Computed values

## Se atom replacing the N of an N dangling bond backed by two Si, near the Si₃N₄ interface on polar Al₀.₂₅Ga₀.₇₅N faces, 3.3 Å into the amorphous Si3N4 from interface 1, the metal face, (0001), of Al0.25Ga0.75N against Si3N4
r2SCAN results
remark: one site in one model; the defect moves or rebonds away from this site; not checked against measurements
passivation reaction energy (negative if exothermic) exchanging atoms with trigonal Se and N2 molecules (Fermi level at mid-gap of Al0.25Ga0.75N): 0.98 eV